Computed values

Calculations on the (010) surface of TaW3 (Cmmm) (6.8 Å film) with vdW-DF-C09 yield a work function φ of 4.70 eV.